First-principles data

Within r2SCAN, Hf5Si3N (P63/mcm) is found to have a shear modulus of 121 GPa and a Young's modulus of 295 GPa.
hexagonal YGaO3 (P63cm, No. 185) was studied in r²SCAN+rVV10, where its shear modulus equals 80 GPa and its Young's modulus equals 210 GPa.